crystal  space group  system  functional  remark  result
monoclinic Ag1 Au2 Pt3  #5  +0.8% biaxial strain parallel to (001)  GGA-PBEsol  -  density of states within about 0.2 eV of the Fermi level 0.747 states/eV per atom; energy relative to the unstrained cell 1.618 meV/atom; mean in-plane stress, positive in tension 2.156 GPa
tetragonal Ge1 Ir1 La1  #109  lattice fixed to that of LaAlGe  vdW-DF-cx  -  density of states within about 0.2 eV of the Fermi level 0.678 states/eV per atom
tetragonal Ir5 Ni1 Ti4  #123  -  r2SCAN+rVV10  doubtful  net magnetic moment 0.0 μB/atom
trigonal Se5 Te3 W4  #156  +0.75% biaxial strain parallel to (0001)  PBE+D3(BJ)  doubtful: the gap is so narrow that the bands may be crossed or inverted  calculated band gap 0.0 eV